Simulation summary

RhF6 on F-precovered Rh(111) (9.9 F/nm²), 1.01 nm² cell | rev-vdW-DF2 (remark: this method missed its lab check on clean surfaces) | adsorption energy (negative values indicate binding) -2.54 eV | shift in adsorption energy vs. the clean surface (positive if weaker) 1.54 eV
Cl on N's site beside Cl on N's site in free-standing monolayer h-BN | rev-vdW-DF2 (remark: a lower bound, as the guest's own compounds aren't counted; not checked against measurements) | formation energy in charge state 0, B-rich conditions, with Cl in equilibrium with Cl2 gas 2.36 eV | formation energy in charge state 0, N-rich conditions, with Cl in equilibrium with Cl2 gas 7.46 eV
Σ5 (310)[001] STGB in fcc Ir, pulled along its normal at 0 K with the lateral lattice held, 44-site bicrystal 3.9 Å across at its narrowest with boundaries 14 Å apart, 450 eV cutoff, strain counted from the clean bicrystal's length | DFT (r2SCAN) | length of the most elongated Ir–Ir bond at the maximum stress 2.77 Å | maximum cavity radius at peak stress, measured to the closest nucleus 2.3 Å | max. lateral slip, neighbouring atoms, at peak stress 0.1 Å
4H-SiC, (Si_C–Ti_Si) defect complex, 4H polytype, charge -1, spin 1/2, on the quasi-cubic site of C and the quasi-cubic site of Si, about Cs symmetry, nucleus: Si with 4 C at 1.84 to 1.89 Å, 3.16 Å from the atom with the most spin, mean of 2 alike | hybrid DFT (HSE06) | spin density integrated over the atom's Voronoi cell 0.005 electrons | integrated s spin density inside the atomic PAW sphere 0.002 electrons | l = 1 component of the spin population in the atom's PAW sphere 0.001 electrons
Ta(CH3O)5(NH)_ad on N-term. ε-TaN(10-11) | optB88-vdW//rev-vdW-DF2 (remark: the same calculation in rev-vdW-DF2 missed its lab check) | formation energy (reference states: Ta(s), CH4(g), H2O(g), NH3(g), H2(g)) -4.08 eV
gaseous NiCl2(NCMe), name: (acetonitrile)dichloronickel | r2SCAN-D4//ωB97X-D3(BJ) (remark: not checked against measurements; the ion may have a lower form) | adiabatic electron affinity (anion is a weakly bound complex of fragments) 2.19 eV
MgO (space group Fm-3m), Rh_Mg, net spin 1 μB at charge 0 and 2 μB at charge -1 | hybrid DFT (HSE06) (remark: the carrier changes its orbital on the way; such barriers missed their lab check, and real ones can be far lower) | height of the crossing point above the initial-state minimum in the configuration coordinate diagram, electron capture at q = 0 0.03 eV | activation barrier for capture of an electron at charge 0, Marcus model 0.04 eV | Marcus barrier height for hole trapping at the defect with charge -1 1.29 eV
gaseous YCl3(CO), name: carbonyltrichloroyttrium | binary-encounter-Bethe (BEB) theory on G0W0 levels//ωB97X-D3(BJ) (remark: not checked against measurements) | k_ion (Maxwellian electrons, kBT = 2 eV) 3.5e-16 m³/s | k_ion (Maxwellian electrons, kBT = 3 eV) 3.4e-15 m³/s | k_ion (Maxwellian electrons, kBT = 5 eV) 2.4e-14 m³/s | k_ion (Maxwellian electrons, kBT = 10 eV) 1.2e-13 m³/s
Lu2Ni2Al (space group Immm) | RPBE (remark: not checked against measurements) | ballistic conductance per unit area across the (001) plane 0.528 ×10¹⁵ S/m² | ballistic conductance per unit area across the (100) plane 0.676 ×10¹⁵ S/m² | ballistic conductance per unit area across the (010) plane 0.375 ×10¹⁵ S/m² | ballistic conductance per unit area across the (110) plane 0.601 ×10¹⁵ S/m² | ballistic conductance per unit area across the (101) plane 0.688 ×10¹⁵ S/m² | ballistic conductance per unit area across the (011) plane 0.426 ×10¹⁵ S/m²
clean GaN(000-1)-2×2 with Ga adatoms, neutral As atom on N's site, 1.05 nm² cell | RPBE//r2SCAN+rVV10 (remark: r2SCAN+rVV10 missed its lab check) | segregation energy from the fifth atomic layer to an adatom-bearing site in the top atomic layer (negative if favorable) -2.51 eV | E_seg (atomic layer 5 → threefold site in layer 1, negative = favorable) -2.29 eV | fifth-to-third atomic layer segregation energy ΔE_seg (negative when energetically favored) -1.64 eV
SiICH2CHCH2_ad → CH2CHCH2_ad + SiI_ad on NiSi(010) (Ni/Si-term., b < a < c) | harmonic transition-state theory on optB88-vdW//rev-vdW-DF2 (remark: the same calculation in rev-vdW-DF2 missed its lab check on barriers; the saddle has no imaginary mode on a rigid slab; the barrier may be too low, as DFT didn't follow the whole path) | 200 °C forward rate constant, log10(k/s⁻¹) 1.9 | 300 °C forward rate constant, log10(k/s⁻¹) 3.8 | 400 °C forward rate constant, log10(k/s⁻¹) 5.2 | log10 kb (s⁻¹ per site, unit coverages) at 300 °C 4.0
reaction Ti(N(CH3)2)2Cl2* → Ti(N(CH3)2)2Cl* + Cl* on Al-terminated Al3Ti(110) precovered with 17.1 Al per nm², 1.4 nm² cell | rev-vdW-DF2 (remark: this method missed its lab check on clean surfaces' barriers) | ETS − EIS, with the adsorbed reactant as initial state 0.35 eV | energy of the activated complex relative to the reactant in the gas phase -0.47 eV | ΔEa,app (covered − clean), with gas-phase reference states 1.18 eV